Calculated properties

1. Ho6WO12 in R-3, at 300 K: r2SCAN median mean free path of heat carriers 47 nm, median group velocity of heat-carrying phonons 2.6 km/s, median lifetime of heat-carrying phonons 15 ps
2. BaMg(CO3)2 in R-3c, n-type conduction: HSE06 with spin–orbit coupling maximum power factor divided by relaxation time at 300 K with a Seebeck coefficient magnitude of at least 100 μV/K 6.3 ×10¹⁰ W/(m K² s)
3. Cs2PdI2Cl4 in I4/mmm: r2SCAN average static dielectric constant 25.4, mean polar phonon frequency 11 meV, mean phonon frequency 15 meV
4. CsCuZrSe3 in Cmcm: r²SCAN and r²SCAN+rVV10 ε(0) 72.3
5. Ba3Te2S in P-3m1, at 300 K: r²SCAN+rVV10 lattice thermal conductivity 3.3 W/(m·K), κ_lat without phonon-isotope scattering 3.4 W/(m·K), lattice thermal conductivity κ_L for 100 nm grains 2.4 W/(m·K), thermal diffusivity due to phonons 3.2 mm²/s, C_V/V 1.03 MJ/(m³ K), heat-capacity-weighted anharmonic phonon linewidth as a percentage of frequency 1.7
6. Ag2BO2F in Cmcm, n-type conduction: r²SCAN with spin–orbit coupling 900 K Seebeck coefficient when doped to 1e+18 carriers per cubic centimeter -610 μV/K, 900 K Seebeck coefficient when doped to 1e+19 carriers per cubic centimeter -412 μV/K, 900 K Seebeck coefficient when doped to 1e+20 carriers per cubic centimeter -221 μV/K, 900 K Seebeck coefficient when doped to 1e+21 carriers per cubic centimeter -74 μV/K
7. intermetallic CaCuIn2 in Cmcm: r2SCAN calcium phonon band centre 156 1/cm, copper phonon band centre 129 1/cm, indium phonon band centre 102 1/cm
8. calcium zinc oxide Ca5ZnO6 in C2/m, holes: r²SCAN with spin–orbit coupling maximum power factor divided by relaxation time at 300 K 30 ×10¹⁰ W/(m K² s), maximum power factor divided by relaxation time at 600 K 34 ×10¹⁰ W/(m K² s), maximum power factor divided by relaxation time at 900 K 36 ×10¹⁰ W/(m K² s)
9. potassium aluminum molybdenum oxide KAlMo2O8 in P-3m1: r2SCAN highest polar longitudinal optical phonon frequency 1011 1/cm
10. rubidium cadmium gold sulfide RbCdAuS2 in Pcca, n-type conduction: HSE06 with spin–orbit coupling maximum power factor divided by relaxation time at 600 K with a Seebeck coefficient magnitude of at least 100 μV/K 14 ×10¹⁰ W/(m K² s)
11. BaZnOSe in Cmcm: r2SCAN vibrational free energy at 50 K 32 meV/atom, vibrational free energy at 100 K 28 meV/atom, vibrational free energy at 200 K 7 meV/atom, vibrational free energy at 298 K -24 meV/atom, vibrational free energy at 600 K -163 meV/atom, vibrational free energy at 1000 K -405 meV/atom
12. Sr2Cu3O4Cl2 in I4/mmm: r2SCAN Sr RMS displacement per axis at 0 K 0.043 Å, Cu RMS displacement per axis at 0 K 0.042 Å, O RMS displacement per axis at 0 K 0.061 Å, Cl RMS displacement per axis at 0 K 0.062 Å
13. La2YScS6 in P21/c: r2SCAN highest polar longitudinal optical phonon frequency 372 1/cm
14. CuAu-ordered CuAlSe2: r²SCAN with spin–orbit coupling a-axis Seebeck coefficient α_a (undoped, T = 900 K) -442 μV/K, S_c (undoped, 900 K) -647 μV/K
15. Sb2AsS2 in C2/m, n-type conduction: HSE06 with spin–orbit coupling maximum power factor divided by relaxation time at 300 K 10 ×10¹⁰ W/(m K² s), maximum power factor divided by relaxation time at 600 K 33 ×10¹⁰ W/(m K² s), maximum power factor divided by relaxation time at 900 K 59 ×10¹⁰ W/(m K² s)
16. bismuth tin selenide Bi4SnSe7 in P-3m1: r²SCAN+rVV10 and r²SCAN position of the strongest infrared absorption band 65 1/cm, infrared intensity I_IR of the strongest IR-active phonon 4874 km/mol, total IR intensity 6520 km/mol, highest polar longitudinal optical phonon frequency 179 1/cm